Computed values

According to hybrid DFT (HSE06), BiScIn [P4/nmm, #129] (lattice parameters set to MgScBi values) has a density of states within about 0.2 eV of the Fermi level of 0.559 states/eV per atom.